Simulation summary

Crystal & System & Method & Remark & Result \\
\hline
F_Ni defect 2.1 Å beneath the Al/Ni-terminated (110) surface of NiAl & - & r2SCAN+rVV10 on rescaled rev-vdW-DF2 geometries & the same calculation in rev-vdW-DF2 missed its lab check on pure metals & substitution energy with F referenced to HF(g) − ½ H$_2$(g) and Ni to ferromagnetic bulk Ni 1.79 eV; segregation energy E$_{seg}$ with respect to the same type of site at a depth of 4.2 Å (negative if this site is favoured) -0.05 eV \\
amorphous InGaZnO4 & O atom (bonded to 2 In and 2 Zn; 3.95 Å from the defect) at interstitial H (charge -1; as a hydroxyl; nearest metals Zn at 2.1 Å, Ga at 2.4 Å, In at 2.5 Å, Zn at 2.6 Å and Zn at 2.7 Å) & HSE06 on r2SCAN geometries & such values missed their lab check; a learned potential made the glass; metals trap two of the electrons, and in HSE06 such forms are almost never as stable as charge +1; includes a lasting rearrangement of the glass & ¹⁷O NMR quadrupolar coupling parameter C_Q 2.80 MHz \\
wurtzite AlN with Mg on 12.5% of the cation sites and compensating vacancies on 4.17% of the N sites & stress-free, one quasi-random Al42Mg6N46 cell & hybrid DFT (HSE06) & - & c-axis longitudinal speed of sound under open-circuit conditions 10.35 km/s \\
amorphous HfO2 with 6.7 OH per nm² & reaction SiMe2(nBu)(NMe2) → SiMe2(nBu)* + NMe2* (SiMe2(nBu)(NMe2) = butyl(dimethylamino)dimethylsilane), 1.19 nm² cell & r2SCAN+rVV10 & not checked against measurements; one patch of a glass that a learned potential made & reaction energy to the adsorbed products, relative to the separated reactants 0.22 eV \\
substitutional Si on the Sc site at the Σ5 (310)[001] symmetric tilt grain boundary in L1₂-ordered Al$_3$Sc & substituting for Sc 1.9 Å from the boundary plane, one solute atom per 1.06 nm² & DFT (r2SCAN) & not checked against measurements & energy change on moving the solute from a substitutional site in bulk Al$_3$Sc to the segregation site -0.93 eV \\
As dangling bond (backed by two Ga) with added H near the interface of Al2O3 on As-terminated GaAs(001) & 0.7 Å into the GaAs from interface 1, the upper As-terminated (001) face of GaAs against Al2O3 & HISS & one site in one model; shallow levels aren't counted; a lower structure may be missing & lowest-energy charge state over the entire GaAs bandgap 0.00 e \\
rhombohedral yttrium oxyfluoride & hydrogen interstitial ($\mathrm{H_{i}}$) & DD-RSH-CAM & a lower state may be missing; this method missed its lab check & highest stable charge state 1 e; lowest thermodynamically stable charge state -1 e \\
the reaction Al(CH3)* → Al* + CH3* on Ni(111) & - & RPBE//rev-vdW-DF2 & - & intrinsic activation energy of the surface step, from the adsorbed reactant 1.57 eV \\
reaction intermediate for Si–O bond cleavage by F⁻ in Si(OSiH$_3$)$_2$(OH)-OSiH$_3$ (SiO$_2$ cluster model) in aqueous solution & 3 further explicit waters, etchant at 1 mol/L, associative path; at this point: adduct & ωB97M-V/SMD//B3LYP-D4 & - & Wiberg bond order (WBO) of the silicon–oxygen bond to the leaving group 0.53; IAO partial charge of the central Si 1.89 e; charge of the departing O atom in the intrinsic atomic orbital basis -1.01 e; Wiberg bond order of the new Si–F bond 0.46 \\
ZrO$_2$:Er (Pca2₁, 6.25% cation-site substitution, 1.56% of O sites vacant for charge balance) & (001) film at -2% biaxial strain, one quasi-random Zr30Er2O63 cell, single domain, axis 1 the long one and 3 along the polarization as counted from fluorite & r2SCAN+rVV10 & not checked against measurements & elastic constant C$_{44}$ 85 GPa; elastic constant C$_{55}$ 86 GPa; elastic constant C$_{66}$ 128 GPa \\
molecule of C$_2$H$_8$N$_2$ in an aqueous environment & singlet; ligand, in any protonation state: ethylenediamine & ωB97M-V/SMD//B3LYP-D4 with 12 explicit outer waters & a structure keeps a stray imaginary mode & mean IAO-derived total charge carried by the outer-shell waters -0.23 e \\
surface step Ta(CH$_3$O)(ads) → Ta(ads) + CH$_3$O(ads) on Al$_3$Ta(110) with Al termination & - & rev-vdW-DF2 & this method missed its lab check & intrinsic activation energy of the surface step, from the adsorbed reactant 1.00 eV \\
regular N atom near the interface of nitrided SiO2 on the polar faces of 4H-SiC & 1.1 Å into the amorphous SiO2 from interface 1, the Si face, (0001), of 4H-SiC against nitrided SiO2, total charge +1, reaction: H in a bond of the channel → H on the interface's N & hybrid DFT (HSE06) & one path at one site in one model; not checked against measurements & forward reaction barrier 0.44 eV \\
anatase polymorph of TiO$_2$ with 1 Mg and 2 Ta incorporated substitutionally at Ti sites for every 8 formula units & lowest arrangement found, stress-free & DFT (LDA) & the same calculation in r2SCAN+rVV10 missed its lab check; these methods wrongly put other TiO2 phases below rutile & energy relative to rutile -12.4 meV per formula unit \\
rutile germanium dioxide & carbon incorporated on the germanium sublattice ($\mathrm{C_{Ge}}$), in the growth that favours it most, with chemical potentials relative to the elements of -1.89 eV for C and -3.25 eV for Ge & r2SCAN with HSE06 band edges + a polaron self-interaction correction & not checked against measurements & defect formation energy ΔH$_D$,q (q = +1, E$_F$ = E$_V$) 3.01 eV \\
gas-phase dissociative ionization e⁻ + Si(iBu)F2 → Si(iBu)F⁺ + F + 2 e⁻ & - & CCSD(T)//ωB97X-D3(BJ) & not checked against measurements & minimum energy thermochemically required for the reaction at 0 K 13.46 eV \\
reaction in water in which HF, acting with H$_3$PO$_4$, cleaves the Si–O bond of a Si(OH)$_2$F-OSiH$_3$ cluster used to model SiO$_2$ & 3 further explicit waters, etchant at 1 mol/L, its parts already together, associative path & PBE0-D3(BJ)/SMD//B3LYP-D4 & this method missed its lab check; the change with temperature is unreliable & log10 of the per-bond transition state theory rate in s⁻¹ at 80 °C with 1 M preformed etchant complex 4.4; log10 of the per-bond transition state theory rate in s⁻¹ at 160 °C with 1 M preformed etchant complex 4.0 \\
gaseous Si(CH2Ph)Cl3⁺ & doublet, cation of: (benzyl)trichlorosilane & ωB97X-D3(BJ) & - & max. bond angle Cl-Si-Cl 112 deg \\
densified vitreous SiO$_2$ & one CO molecule, at one cell's lowest site, centred 2.78 Å from the nearest atom of the undisturbed glass, closest contact C to O 2.68 Å, at rest & r2SCAN+rVV10 & the glass is a bond-switching model & maximum guest harmonic frequency in the frozen-host approximation 2180 cm⁻¹; harmonic vibrational frequency of the guest's 2nd highest mode with the glass atoms frozen 270 cm⁻¹; 3rd highest harmonic normal-mode frequency of the gas species with the glass network fixed 170 cm⁻¹; 4th largest harmonic wavenumber of the guest species with the host immobilized 150 cm⁻¹; 5th largest harmonic wavenumber of the guest species with the host immobilized 130 cm⁻¹; 6th largest harmonic wavenumber of the guest species with the host immobilized 90 cm⁻¹ \\
clean wz-ZnO(10-10) surface & surface Zn atom (bonded to 3 O, and to N of the adsorbate; level with the adsorbate-free surface's top heavy atom; Zn-O 1.91 to 2.01 Å, Zn-adsorbate N 2.04 Å) beside the adsorbed product of the step Hf(NMe2)4 → Hf(NMe2)3* + NMe2*, coverage 0.75 per nm² & r2SCAN ΔSCF on r2SCAN+rVV10 geometries & its lab check passed, but had no case like this; the product may have lower forms & Zn 2p3/2 BE shift from the substrate signal -0.02 eV; Zn 2p3/2 initial-state shift vs. the substrate line 0.02 eV; Zn 2p3/2 final-state shift vs. the substrate line -0.04 eV \\
gas-phase dissociation Rh(thd)(CO)⁻ → Rh(CO) + thd⁻ & thd: 2,2,6,6-tetramethyl-3,5-heptanedionato & ωB97M-V//ωB97X-D3(BJ) & not checked against measurements & ΔE of dissociation at 0 K 2.12 eV \\
gas-phase reaction Ru(CO)4(N2) → Ru(CO)4 + N2 & - & ωB97M(2)//PBE0-D3(BJ) & this method missed its lab check & BDE_298 37.6 kJ/mol \\
protonolysis reaction BCl$_3$(g) + HI(g) → BCl$_2$I(g) + HCl(g) & - & transition-state theory with Eckart tunneling on CCSD(T)//ωB97X-D3(BJ) & the same calculation in ωB97M-V missed its lab check on rates; its basis overbinds saddles with such heavy atoms, so the barrier is probably too low & log10 k$_{HPL}$ at 100 °C (k in cm³/molecule/s) -27.8; log10 k$_{HPL}$ at 200 °C (k in cm³/molecule/s) -24.6; log10 k$_{HPL}$ at 300 °C (k in cm³/molecule/s) -22.4; log10 k$_{HPL}$ at 400 °C (k in cm³/molecule/s) -20.9 \\
gas-phase dissociative electron attachment e⁻ + Se(NH2)(OiPr) → Se(OiPr)⁻ + NH2 & - & ωB97M-V//ωB97X-D3(BJ) & not checked against measurements & minimum energy thermochemically required for the reaction at 0 K 0.74 eV \\